We ran r2SCAN meta-GGA on Mo2WC3 in Cm, No. 8 and found that its ΔE_f is -0.22 eV/atom.

When Y2Ba2O5 in Ima2, No. 46 is calculated with HSE06 hybrid DFT, the ΔE_f is -3.19 eV/atom.

We ran WC on BeSr2As2 in Cmc21, No. 36 (remark: doubtful: it includes the strain energy of another functional's geometry) and found that its ΔE_f is -0.90 eV/atom.

When LaAl2C2 in P-3m1 is calculated with r2SCAN+D3(BJ), the ΔE_f is -0.40 eV/atom.

When Y4C2SbP in P-6m2, No. 187 is calculated with HSE06 hybrid DFT, the ΔE_f is -0.84 eV/atom.

We ran PET-OMat-S (machine-learned potential) on Ag3ScLa2 in P4/mmm, No. 123 and found that its ΔE_f is -0.25 eV/atom.

When IrTaHf2 in P4/mmm, No. 123 is calculated with optPBE-vdW, the ΔE_f is -0.50 eV/atom.

We ran GGA-PBEsol on ZnNb2Ti3 in Cmmm, No. 65 and found that its ΔE_f is -0.04 eV/atom.

When infinite-layer CuCaO2 is calculated with r2SCAN+rVV10, the ΔE_f is -2.05 eV/atom.

We ran PET-OMAD-S (machine-learned potential) on PbSi2Ge3 in Imm2, No. 44 and found that its ΔE_f is 0.14 eV/atom.

When Zr2Zn3In in Pmm2 is calculated with r2SCAN meta-GGA, the ΔE_f is -0.36 eV/atom.

When MnZn6CoN2 in I4/mmm is calculated with r2SCAN meta-GGA (remark: doubtful: the cell isn't fully relaxed), the ΔE_f is 0.23 eV/atom.

We ran GGA-PBEsol on Pd6SnPb in Fm-3m and found that its ΔE_f is -0.42 eV/atom.

When Sr2LuBiO6 in C2/m is calculated with r2SCAN+D3(BJ)-ATM (remark: doubtful: it includes the strain energy of another functional's geometry), the ΔE_f is -2.72 eV/atom.

When HgAg2SiSeTe3 in Cm, No. 8 is calculated with r2SCAN+D3(BJ), the ΔE_f is -0.15 eV/atom.

When ordered Hf0.5Ti1.5CN in Pmmm, No. 47 is calculated with MS1 (remark: doubtful: it includes the strain energy of another functional's geometry), the ΔE_f is -1.35 eV/atom.